| Formula | Case | Method | Remark | Log10 of an upper bound on the high-pressure rate constant in s⁻¹ (200 °C) | Log10 of an upper bound on the high-pressure rate constant in s⁻¹ (300 °C) | Log10 of an upper bound on the high-pressure rate constant in s⁻¹ (400 °C) |
|---|---|---|---|---|---|---|
| gas-phase reaction TiCp2Br2 → TiCp2Br + Br | - | a collision-limit estimate on ωB97M-V//PBE0-D3(BJ) | not checked against measurements; unsure, as CCSD(T) disagrees | -6.2 | -2.1 | 0.8 |
| the gas-phase reaction WCl2(NH2)4 → WCl(NH2)4 + Cl | - | a collision-limit estimate on r2SCAN-D4//PBE0-D3(BJ) | not checked against measurements | -11.4 | -6.3 | -2.8 |
| gas-phase reaction CoCp2 → CoCp + Cp | - | a collision-limit estimate on ωB97M-V//PBE0-D3(BJ) | not checked against measurements; unsure, as CCSD(T) disagrees; a ground state's spin is unsure | -18.2 | -11.5 | -6.8 |
| gas-phase reaction Cu(dmp) → Cu + dmp | dmp: 3-dimethylaminopropyl | a collision-limit estimate on r2SCAN-D4//PBE0-D3(BJ) | not checked against measurements | -10.0 | -5.2 | -1.9 |
| gas-phase reaction HfCl3(NMe2) → HfCl2(NMe2) + Cl | - | a collision-limit estimate on PBE0-D3(BJ) | not checked against measurements | -39.1 | -29.4 | -22.6 |
| gas-phase reaction [Mg(SMe)2]2 → 2 Mg(SMe)2 | - | a collision-limit estimate on ωB97M-V//PBE0-D3(BJ) | not checked against measurements | -3.0 | 0.9 | 3.6 |
| the gas-phase reaction Si(NH2)2(NMe2)2 → Si(NH2)(NMe2)2 + NH2 | - | a collision-limit estimate on CCSD(T)//PBE0-D3(BJ) | not checked against measurements | -31.3 | -22.4 | -16.1 |
| gas-phase reaction Ti(NMe2)3(iPr-amd) → Ti(NMe2)3 + iPr-amd | iPr-amd: N,N'-diisopropylacetamidinato | a collision-limit estimate on r2SCAN-D4//PBE0-D3(BJ) | not checked against measurements | -19.3 | -12.2 | -7.2 |
| gas-phase reaction FeCp(SiH3)(CO)2 → Fe(SiH3)(CO)2 + Cp | - | a collision-limit estimate on r2SCAN-D4//PBE0-D3(BJ) | not checked against measurements; a ground state's spin is unsure | -25.3 | -17.2 | -11.5 |
| gas-phase reaction ZnMe2(NH3) → ZnMe2 + NH3 | - | a collision-limit estimate on r2SCAN-D4//PBE0-D3(BJ) | not checked against measurements | 12.0 | 12.5 | 12.9 |
| gas-phase reaction CF2 → CF + F | - | a collision-limit estimate on PBE0-D3(BJ) | not checked against measurements | -39.3 | -29.5 | -22.6 |
| gas-phase reaction Cu(allyl) → Cu + allyl | - | a collision-limit estimate on ωB97M(2)//PBE0-D3(BJ) | not checked against measurements | -4.9 | -1.3 | 1.2 |
| the gas-phase reaction TaMe → Ta + Me | - | a collision-limit estimate on ωB97M(2)//PBE0-D3(BJ) | not checked against measurements; spin-orbit coupling is treated only roughly | -8.5 | -4.3 | -1.4 |
| gas-phase reaction SiF3Br → SiF3 + Br | - | a collision-limit estimate on PBE0-D3(BJ) | not checked against measurements | -27.5 | -19.8 | -14.4 |
| gas-phase reaction Pt(allyl)2 → Pt(allyl) + allyl | - | a collision-limit estimate on PBE0-D3(BJ) | not checked against measurements | -21.7 | -14.3 | -9.0 |
| gas-phase reaction GaH2Ph → GaH2 + Ph | - | a collision-limit estimate on ωB97M(2)//PBE0-D3(BJ) | not checked against measurements | -22.7 | -15.5 | -10.5 |
| gas-phase reaction Si(OEt)4 → Si(OEt)3 + OEt | - | a collision-limit estimate on r2SCAN-D4//PBE0-D3(BJ) | not checked against measurements | -31.3 | -22.0 | -15.5 |
| gas-phase reaction YCp2(OSiMe3) → YCp2 + OSiMe3 | - | a collision-limit estimate on PBE0-D3(BJ) | not checked against measurements | -40.1 | -29.6 | -22.3 |
| gas-phase reaction Ga(allyl)Cl2 → GaCl2 + allyl | - | a collision-limit estimate on PBE0-D3(BJ) | not checked against measurements | -7.2 | -2.7 | 0.4 |
| the gas-phase reaction Ni(CO)3(PMe3) → Ni(CO)3 + PMe3 | - | a collision-limit estimate on ωB97M(2)//PBE0-D3(BJ) | not checked against measurements | -1.7 | 1.9 | 4.4 |
| gas-phase reaction MoO(NMe2)4 → MoO(NMe2)3 + NMe2 | - | a collision-limit estimate on PBE0-D3(BJ) | not checked against measurements | 5.8 | 8.3 | 10.0 |
| gas-phase reaction HfCl3(NEtMe) → HfCl3 + NEtMe | - | a collision-limit estimate on PBE0-D3(BJ) | not checked against measurements | -23.7 | -16.2 | -11.0 |
| the gas-phase reaction MoCl2(NH2)3 → MoCl2(NH2)2 + NH2 | - | a collision-limit estimate on ωB97M-V//PBE0-D3(BJ) | not checked against measurements | -8.8 | -3.9 | -0.4 |
| gas-phase reaction AlH3 → AlH2 + H | - | a collision-limit estimate on r2SCAN-D4//PBE0-D3(BJ) | not checked against measurements | -20.3 | -13.8 | -9.2 |
| gas-phase reaction SiCl2(PMe3) → SiCl2 + PMe3 | - | a collision-limit estimate on PBE0-D3(BJ) | not checked against measurements | 4.3 | 6.7 | 8.3 |
| gas-phase reaction AsCl2(NiPr2) → AsCl2 + NiPr2 | - | a collision-limit estimate on CCSD(T)//PBE0-D3(BJ) | not checked against measurements | -7.5 | -2.7 | 0.7 |
| the gas-phase reaction SeMe(NHMe) → SeMe + NHMe | - | a collision-limit estimate on PBE0-D3(BJ) | not checked against measurements | -5.2 | -1.1 | 1.8 |
| the gas-phase reaction [Y(NH2)3]2 → 2 Y(NH2)3 | - | a collision-limit estimate on r2SCAN-D4//PBE0-D3(BJ) | not checked against measurements | -8.7 | -3.7 | -0.1 |
| the gas-phase reaction InMe3(NH2Me) → InMe3 + MeNH2 | - | a collision-limit estimate on r2SCAN-D4//PBE0-D3(BJ) | not checked against measurements | 9.9 | 11.3 | 12.2 |
| gas-phase reaction CuCp(PEt3) → CuCp + PEt3 | - | a collision-limit estimate on ωB97M(2)//PBE0-D3(BJ) | not checked against measurements | -10.1 | -5.2 | -1.7 |
| the gas-phase reaction BCl2(OPh) → BCl2 + OPh | - | a collision-limit estimate on PBE0-D3(BJ) | not checked against measurements | -31.8 | -22.9 | -16.6 |
| gas-phase reaction YCp3(py) → YCp3 + pyridine | py: pyridine | a collision-limit estimate on ωB97M(2)//PBE0-D3(BJ) | not checked against measurements | 9.7 | 11.2 | 12.2 |